Computed values

Crystal & Space group & Case & Theory & Result \\
\hline
InGaSe2 & P-6m2 & - & PBE+D3(BJ) & C33 37.13 GPa; C44 8.36 GPa; Poisson's ratio (Voigt–Reuss–Hill average) 0.264 \\
zirconium ruthenium platinum silicide (ZrRuPtSi$_{2}$) & I$\bar{4}$m2, #119 & - & DFT (PBE) & C33 342.2 GPa; C44 73.50 GPa; orientationally averaged unscreened plasma frequency 4.810 eV; bare in-plane plasma frequency ω$_{p}$,ab 4.201 eV; free-carrier plasma energy in the c direction 5.841 eV; ρ$_{0λ}$ averaged over transport directions 13.29 10⁻¹⁶ Ω m² \\
magnesium cadmium mercury selenide (MgCdHgSe$_{3}$) & P3m1, #156 & - & DFT (PBEsol) & C33 75.94 GPa; C44 12.58 GPa; Poisson's ratio (Voigt–Reuss–Hill average) 0.367; longitudinal acoustic velocity (polycrystalline average) 3.483 km/s; speed of sound (shear waves, polycrystal) 1.597 km/s; Debye temperature derived from elastic moduli 177.0 K \\
sodium lanthanum zirconium oxide (NaLaZr$_{2}$O$_{6}$) & P4/mmm, #123 & at 12 GPa & revPBE+U & C33 382.7 GPa; C44 48.53 GPa \\
KLaZr2O6 & P4/mmm & - & PBEsol+U & C33 346.8 GPa; C44 68.28 GPa; Poisson's ratio (Voigt–Reuss–Hill average) 0.279; longitudinal acoustic velocity (polycrystalline average) 7.190 km/s; speed of sound (shear waves, polycrystal) 3.979 km/s; Debye temperature derived from elastic moduli 548.9 K \\
HgAs2O6 & P-31m & - & DFT (PBEsol) & C33 153.9 GPa; C44 17.39 GPa; Poisson's ratio (Voigt–Reuss–Hill average) 0.362; longitudinal acoustic velocity (polycrystalline average) 5.241 km/s; speed of sound (shear waves, polycrystal) 2.436 km/s; Debye temperature derived from elastic moduli 360.7 K \\
titanium tungsten oxide (TiWO$_{4}$) & I$\bar{4}$m2, #119 & - & DFT (PBEsol) & C33 252.7 GPa; C44 61.57 GPa; Poisson's ratio (Voigt–Reuss–Hill average) 0.260; longitudinal acoustic velocity (polycrystalline average) 6.763 km/s; speed of sound (shear waves, polycrystal) 3.852 km/s; Debye temperature derived from elastic moduli 577.1 K \\
Sr$_{2}$Pd$_{5}$Cd$_{5}$ intermetallic & P$\bar{6}$m2, #187 & - & DFT (PBEsol) & C33 169.2 GPa; C44 36.81 GPa \\
SnAl2HfO6 & P4/mmm & - & r²SCAN+rVV10 & C33 365.9 GPa; C44 145.2 GPa; Poisson's ratio (Voigt–Reuss–Hill average) 0.245; longitudinal acoustic velocity (polycrystalline average) 7.315 km/s; speed of sound (shear waves, polycrystal) 4.253 km/s; Debye temperature derived from elastic moduli 653.2 K \\
LiCl & P63mc & - & PBE+D3(BJ) & C33 37.17 GPa; C44 8.50 GPa \\
PbSi5N8 & R-3m & on the lattice of GeSi5N8 & GFN1-xTB (tight binding) & C33 536.1 GPa; C44 167.8 GPa \\
strontium magnesium phosphide (SrMg$_{2}$P$_{2}$) & P$\bar{3}$m1, #164 & - & DFT (PBE) & C33 99.44 GPa; C44 44.63 GPa \\